Calculated properties

With HSE06, we obtain for a neutral Zr-on-Zn antisite in ZrCu2Zn (Fm-3m) (32-atom cell, from the pure elements) (remark: doubtful: it includes the strain energy of another functional's geometry) a defect formation energy of 2.17 eV.

Calculations on barytocalcite BaCaC2O6 with r2SCAN yield an energy of formation of -2.47 eV/atom.

With r2SCAN, we obtain for tetragonal Cs4TeHI (I4mm) a lattice constant a of 5.770 Å and a lattice constant c of 20.16 Å.

With RPA@r²SCAN, we obtain for orthorhombic Ta3Mn3Co3Al2Ga (Imm2) an energy of mixing from TaMnCoGa and TaMnCoAl in the F-43m structure of 12.06 meV/atom.

With HSE06, we obtain for Hg_Ga in trigonal YCoGa (P31m) (1 out of 9) (remark: doubtful: the cells may differ in a second way, such as a distortion that only some of them made, so their differences needn't come from the stated change) a substitution energy of 0.69 eV.

Calculations on Cr_Si in trigonal Mg2SiO4 (P-3m1) (1 out of 6) with HSE06 yield a computed widest gap near the Fermi level of 4.054 eV, a computed gap between filled and empty levels of 4.054 eV, a net spin moment of the cell of 2 μB and a largest spin moment on one atom of 1.658 μB. In experiments on undoped Mg2SiO4 (forsterite, Pnma), the band gap is 8.4 eV (single crystal).

With LDA, we obtain for the (010) facet of orthorhombic Hg3SeTe2 (Imm2) (20.3 Å slab) a computed band gap of 0.00 eV.

With SevenNet-l3i5 (machine-learned potential), we obtain for N_O (site 2 of 3) in monoclinic CsTaP2O8 (C2/m) (1 out of 24) a substitution energy of 5.13 eV.